- CrPt5 (Pm), uniaxially strained by +2.4% along [010], zero transverse strain: MS-PBEl net magnetic moment μ 0.00 μB per atom
- UPdSb2 (P4/nmm), +2% biaxial strain in the (001) plane: PBEsol net magnetic moment μ 0.00 μB per atom
- C14H8Fe2N6O4S4 (P-1), at 4 GPa: SCAN net magnetic moment μ 0.05 μB per atom
- V6NiP (Pm-3): r²SCAN net magnetic moment μ 0.39 μB per atom
- NiVO4 (P2/c), at 1.5 GPa: WC net magnetic moment μ 0.17 μB per atom
- FeS (P-6m2), on the lattice of TiS: MS-PBEl net magnetic moment μ 1.87 μB per atom
- NaEuAg2Cu2Ge4 (C222): r²SCAN net magnetic moment μ 0.68 μB per atom
- Cr3GaTiSe8 (R3m), spins up-up-down: AM05 net magnetic moment μ 0.23 μB per atom